C3≡Si• dangling bond near the SiO2/4H-SiC polar-face interfaces, model 3, 0.6 Å into the 4H-SiC from interface 1, the Si face, (0001), of 4H-SiC against SiO2, total charge +1, reaction: Si-H + H in a bond of the channel → bare Si + H2 by r2SCAN (remark: one path at one site in one model; the same calculation in HSE06 missed its lab check) -> energy of the initial state relative to the neutral dangling bond alone, H2 in the gas and a hole at the valence edge of 4H-SiC -1.30 eV, energy of the transition state relative to the neutral dangling bond alone, H2 in the gas and a hole at the valence edge of 4H-SiC -0.16 eV, energy of the final state relative to the neutral dangling bond alone, H2 in the gas and a hole at the valence edge of 4H-SiC -1.21 eV